## Sc2Pd3Ga2 [C2/m]
r2SCAN results
hyperbolic bandwidth: 0.00 eV
interband ε2 averaged over 800–2500 nm: 42

## Zn2ScAsO6 [C2/c]
r2SCAN results
minimum As–O interatomic distance: 1.79 Å
minimum Zn–O interatomic distance: 1.94 Å
minimum Sc–O interatomic distance: 2.03 Å

## triclinic Co1 Mg1 O3 [P-1]
r²SCAN+U results
absolute value of eQV_zz/h at the cobalt nucleus: 163 MHz
highest-frequency Co NQR line: 34.9 MHz

## tetragonal Mo1 Pd12 Sn3 [P4/mmm]
r2SCAN results
minimum Mo–Pd interatomic distance: 2.74 Å
closest Pd–Pd contact distance: 2.74 Å
minimum Pd–Sn interatomic distance: 2.80 Å

## BaSr2F8 [Immm]
r2SCAN results
closest F–F contact distance: 1.96 Å
minimum Sr–F interatomic distance: 2.49 Å
minimum Ba–F interatomic distance: 2.69 Å

## AgScSnSe4 [Imma]
r²SCAN+rVV10 results
average partial charge on silver by Bader partitioning: 0.37 e
average partial charge on scandium by Bader partitioning: 1.82 e
average partial charge on tin by Bader partitioning: 1.38 e
average partial charge on selenium by Bader partitioning: -0.89 e

## monoclinic Al1 Sn2 Sr1 [P2_1/m], 119Sn Mössbauer effect
r2SCAN results
average Mössbauer isomer shift (IS) referenced to CaSnO3 or SnO2: 2.14 mm/s

## orthorhombic Al8 La3 Zn3 [Immm]
r2SCAN results
average partial charge on lanthanum by Bader partitioning: 1.25 e
average partial charge on zinc by Bader partitioning: -0.86 e
average partial charge on aluminum by Bader partitioning: -0.15 e

## monoclinic Cu2 Pd5 Pt5 [C2/m]
r2SCAN results
4d-projected local density of states at the Fermi level per eV per palladium atom: 1.20
5d-projected local density of states at the Fermi level per eV per platinum atom: 1.39
3d-projected local density of states at the Fermi level per eV per copper atom: 0.31

## monoclinic Ag1 Br5 U1 [C2/c]
r²SCAN+rVV10 results
minimum Ag–Br interatomic distance: 2.55 Å
minimum U–Br interatomic distance: 2.70 Å

## C8H6Br2CuN2 [C2/m]
r²SCAN+rVV10 results
pressure derivative of the band gap: -22.1 meV/GPa
calculated hydrostatic deformation potential of the gap (dE_g/dlnV): 0.38 eV
calculated volume deformation potential of the minimum direct band gap: 0.26 eV
logarithmic derivative of the magnetic moment with respect to volume: 0.15
incompressibility K: 17.1 GPa

## tetragonal Pt4 Ru1 W5 [P4/mmm]
r2SCAN results
interband ε2 averaged over 800–2500 nm: 51